Computed values

a-InGaZnO4 (cooling rate 270 K/ps), In atom (bonded to 6 O at 2.10 to 2.30 Å), quenched structure 1, no defects by LAK on r2SCAN geometries (remark: such values missed their lab check, which had only other elements; a learned potential made the glass) -> C_Q (e²qQ/h) of ¹¹⁵In 191 MHz